Calculated properties

| Compound | Space group | System | Method | Remark | Result |
|---|---|---|---|---|---|
| cubic La3ScO | #221 | V_La⁰ center, 35-atom supercell | r2SCAN meta-GGA | - | average outward relaxation of the first-neighbor shell around the defect 0.180 angstrom; largest host-atom relaxation distance 0.185 angstrom |
| monoclinic Ga4AlP3As2 | #8 | Al_As⁰ center (next to 2 Al and 2 Ga), 30-atom supercell | r2SCAN meta-GGA | - | average outward relaxation of the first-neighbor shell around the defect 0.060 angstrom; largest host-atom relaxation distance 0.145 angstrom |
| In3GaAl4N8 | Cm | neutral N vacancy (site 8 of 8), 32-atom cell | r2SCAN meta-GGA | - | average outward relaxation of the first-neighbor shell around the defect -0.010 angstrom; largest host-atom relaxation distance 0.371 angstrom |
| orthorhombic HfPdAu2 | #59 | V_Au⁰ center, 32-atom supercell | r2SCAN meta-GGA | - | average outward relaxation of the first-neighbor shell around the defect -0.050 angstrom; largest host-atom relaxation distance 0.123 angstrom |
| tetragonal Fe3Co4Pt | #139 | Fe_Pt⁰ center, 32-atom supercell | DFT (PBEsol) | doubtful: the result may have an error that comes from the set-up or the analysis | average outward relaxation of the first-neighbor shell around the defect -0.037 angstrom |
| tetragonal Sr2MgPt4Ga3 | #115 | Pt_Mg⁰ center, 40-atom supercell | r2SCAN meta-GGA | - | average outward relaxation of the first-neighbor shell around the defect -0.005 angstrom; largest host-atom relaxation distance 0.076 angstrom |
| BiN9 | P-1 | neutral Bi vacancy, 40-atom cell | r²SCAN+D3(BJ) | - | average outward relaxation of the first-neighbor shell around the defect 0.139 angstrom; largest host-atom relaxation distance 0.857 angstrom |
| tetragonal FrNa2SbS4 | #121 | V_Sb⁰ center, 32-atom supercell | r2SCAN meta-GGA | - | average outward relaxation of the first-neighbor shell around the defect -0.562 angstrom; largest host-atom relaxation distance 0.943 angstrom |
| Ga4AlAsSb4 | Imm2 | neutral Al-on-Sb antisite (site 1 of 4), 30-atom cell | r2SCAN meta-GGA | - | average outward relaxation of the first-neighbor shell around the defect -0.091 angstrom; largest host-atom relaxation distance 0.122 angstrom |
| tetragonal YCuSi | #129 | V_Cu⁰ center, 24-atom supercell | r2SCAN meta-GGA | - | average outward relaxation of the first-neighbor shell around the defect 0.012 angstrom; largest host-atom relaxation distance 0.134 angstrom |
| tetragonal FeNi2InC | #123 | V_In⁰ center, 30-atom supercell | r2SCAN meta-GGA | not the ground state | average outward relaxation of the first-neighbor shell around the defect 0.007 angstrom; largest host-atom relaxation distance 0.034 angstrom |
| tetragonal Pd4Zn2GaSn | #123 | Ga_Zn⁰ center (14-fold site), 32-atom supercell | r2SCAN meta-GGA | - | average outward relaxation of the first-neighbor shell around the defect -0.006 angstrom; largest host-atom relaxation distance 0.058 angstrom |
| tetragonal Ta3V4Sn | #123 | neutral vanadium antisite on the tantalum site (site 1 of 3), 32-atom supercell | r2SCAN meta-GGA | - | average outward relaxation of the first-neighbor shell around the defect -0.062 angstrom; largest host-atom relaxation distance 0.064 angstrom |
| In3Al3P4Sb2 | P1 | neutral In vacancy (next to 3 P and 1 Sb), 48-atom cell | r2SCAN meta-GGA | - | average outward relaxation of the first-neighbor shell around the defect -0.654 angstrom; largest host-atom relaxation distance 2.412 angstrom |
| tetragonal MoPd12Sn3 | #123 | V_Sn⁰ center (site 1 of 2), 32-atom supercell | r2SCAN meta-GGA | - | average outward relaxation of the first-neighbor shell around the defect -0.027 angstrom; largest host-atom relaxation distance 0.112 angstrom |
| tetragonal Sr2PdAg3Sb4 | #115 | V_Pd⁰ center, 40-atom supercell | r2SCAN meta-GGA | - | average outward relaxation of the first-neighbor shell around the defect 0.020 angstrom; largest host-atom relaxation distance 0.041 angstrom |